We ran r²SCAN on the recoil ejection of Mo from the surface of initially bare Mo(110), then modified (added N: 4.8 per nm²) (kick along the outward normal to the Mo atom, which has 10 Mo-Mo and 2 Mo-N bonds to the surface and lies 0.94 Å below the highest atom, 0.84 nm² cell at 0 K) and found that its mean length of its Mo-Mo bonds to the surface before the kick is 2.96 Å, its mean d_Mo-N to the surface prior to the kick is 2.04 Å, its net Bader charge of the kicked molybdenum atom prior to recoil is 0.61 e, its average QTAIM charge of the Mo atoms directly bonded to it before the impulse is 0.23 e and its average QTAIM charge of the N atoms directly bonded to it before the impulse is -1.16 e.